AgCu7O4 (C2/m, #12) by PET-OMat-S (machine-learned potential) (remark: doubtful: the cell and its end members may not have kept one structure) => energy relative to the composition-weighted average of Cu2O and Ag2O in their Cmcm forms 1.364 meV per atom